Crystal; Space group; System; Theory; Remark; Result
Zr₃ZnN; #63; (110) facet, 9.5-Å-thick slab; HSE06; -; vacuum work function 3.2 eV
ordered Al₁.₂₅Ga₀.₇₅NP; #1; -; HSE06; -; atomic volume 15 Å³/atom
KAgCdS₂; #13; neutral missing K atom (v_K), 30-atom supercell; r2SCAN; -; "average outward displacement of the defect's nearest neighbors 0.083 angstrom; largest host-atom relaxation distance 0.280 angstrom"
SrMgAg; #129; (100) facet, 9.1-Å-thick slab; r²SCAN+SOC; -; vacuum work function 3.0 eV
PbSnSeTe; #166; Br dopant on a Te site (Br_Te) (next to 6 Sn), sublattice concentration 1/8; SCAN+rVV10; -; calculated energy of the lowest unoccupied state relative to the highest occupied state 0.000 eV
K₂MnCl₄Br₂; #139; (101) facet, 22.6-Å-thick slab; HISS; doubtful: it includes the strain energy of another functional's geometry; γ_surf 0.1 J m⁻²
Fe₂Co₂PtNi; #156; neutral Co-on-Pt antisite (Co_Pt), 36 atoms per supercell, pure elements as reference; r²SCAN+rVV10; -; E_f 0.5 eV
Ca₂Pd₂Bi; #15; (100) facet, 4.9-Å-thick slab; r2SCAN; -; vacuum work function 2.9 eV
ordered In₀.₂₅Al₀.₇₅As₀.₇₅P₀.₂₅; #6; -; PET-OMat-S (machine-learned potential); -; compression modulus 65 GPa
fergusonite YNbO₄; -; Gd dopant on a Nb site (Gd_Nb), sublattice concentration 1/4; r2SCAN; doubtful: it includes the strain energy of another functional's geometry; substitution energy E_sub 3.9 eV
BaBi3; Pm-3m; (311) surface, 4.6 Å film; HSE12s; -; calculated band-gap energy 0.0 eV
RbVBr₃; #194; (10-10) facet, 6.3-Å-thick slab; r2SCAN; -; γ_surf 0.1 J m⁻²
BaYBi; #139; (001) facet, 9.1-Å-thick slab; r2SCAN; -; vacuum work function 2.0 eV
PtCoO₂ delafossite; -; Sn dopant on a Co site (Sn_Co), sublattice concentration 1/7; r2SCAN; -; mean density of states in a window of roughly ±0.4 eV centred on EF 0.353 states/eV per atom
HfSe₃; #11; Ru dopant on a Se site (Ru_Se) (site 3 of 3), sublattice concentration 1/24; r²SCAN+rVV10; doubtful; substitution energy E_sub 4.2 eV
Rh₂Sn; #62; (001) facet, 8.0-Å-thick slab; HSE06; -; calculated band-gap energy 0.0 eV